Calculated properties

Q: What does r²SCAN+rVV10 give for aniline adsorbed on β-Si3N4(0001) with 6.0 F and 6.0 NH per nm² (not dissociated, surface concentration 0.67E14 cm-2)?
A: The substrate deformation energy E_def,sub is 0.03 eV, the molecular deformation energy on adsorption is 0.01 eV, the interaction energy (E_int) of the distorted fragments, adsorbate and surface is -0.70 eV and the nonlocal dispersion contribution to the adsorption energy is -0.33 eV.